* C6Te2F12 (space group P2_1/c, #14): r2SCAN+rVV10 bulk modulus 14 GPa